Q: What does GGA-PBE give for TiSiO4 [P2]?
A: The Ti–neighbour distance averaged over the 4 closest atoms is 1.819 angstrom.

Q: What does GGA-PBEsol give for monoclinic ordered Zr₀.₅Ti₀.₅SiO₄ [Pm]?
A: The Ti–neighbour distance averaged over the 4 closest atoms is 1.809 angstrom and the Zr–neighbour distance averaged over the 4 closest atoms is 1.952 angstrom.

Task: estimate the PBE+D3(BJ) result for orthorhombic ordered Hf₀.₅Zr₀.₂₅Ti₀.₂₅NBr [Fmm2].
Answer: Ti–neighbour distance averaged over the 4 closest atoms 2.020 angstrom